Simulation summary

BrCdHO in P63mc, #186, (0001)-plane biaxial strain: +3%; DFT-r2SCAN; a-axis length: 3.880 Å; c-axis length: 10.28 Å; density: 5.188 g/cm^3; average nearest-neighbor distance: 1.769 Å; shortest Cd–neighbor distance in the first coordination shell: 2.336 Å; longest Cd bond length in the first coordination shell: 2.336 Å
Ag2AsBiO6 in C2, #5; DFT-r2SCAN; a-axis length: 5.380 Å; unit cell dimension b: 9.152 Å; c-axis length: 6.172 Å; density: 7.200 g/cm^3; average nearest-neighbor distance: 1.974 Å; angle between the a and c axes of the conventional cell: 115.3 deg
CaSnTe2 in P4/mmm, #123; DFT-HSE06; a-axis length: 4.507 Å; c-axis length: 6.383 Å; density: 5.301 g/cm^3; average nearest-neighbor distance: 3.187 Å
Pd4S (tetrapalladium sulfide) in P-421c, #114, ε_[110] = +1%, uniaxial; DFT-r2SCAN; a-axis length: 5.167 Å; c-axis length: 5.592 Å; density: 10.18 g/cm^3; average nearest-neighbor distance: 2.350 Å; shortest Pd–neighbor distance in the first coordination shell: 2.343 Å; longest Pd bond length in the first coordination shell: 2.489 Å; vs measured: unstrained Pd4S (P-421c): density 10.27 g/cm³ (single crystal, 298 K); unstrained Pd4S (tetragonal, Pd4Se type, P-421c): a = 5.115, c = 5.59 Å